crystal	space group	case	functional	cell volume per atom [Å^3/atom]
InGaSb2	Cm	P1 order	MACE-MPA-0 (machine-learned potential)	32.8